HfZrTiN3 [No. 107] | MACE-MPA-0 (machine-learned potential) | bulk elastic modulus 269 GPa
Fe4Co3Pd [No. 123] | EAM (force field) (remark: doubtful: it relaxed to a cell whose proportions differ from the given one's by over 8%) | bulk elastic modulus 186 GPa
Be3ZnS3Se [No. 160] | r²SCAN | bulk elastic modulus 86 GPa
In3P2As [No. 119] | GGA-PBE | bulk elastic modulus 53 GPa